Calculated properties

Within PBE+D3(BJ), I(Se) (next to 3 Cd and 1 Zn) in trigonal ordered Cd0.5Zn0.5Se (P3m1) (1 in 18) (remark: doubtful: it includes the strain energy of another functional's geometry) is found to have a substitution energy of 1.03 eV.